DFT results

ordered Hf₀.₅Zr₀.₅O₂ (space group No. 7), oxygen–zirconium divacancy (V_O–V_Zr), on the O site with 1 Hf + 2 Zr neighbours at a mean 2.11 Å, net spin 1 μB at charge +1 and 0 μB at charge 0, in a metastable form at charge +1 by HISS (remark: such values missed their lab check) → emission width at 0 K (electron capture at charge +1) 0.59 eV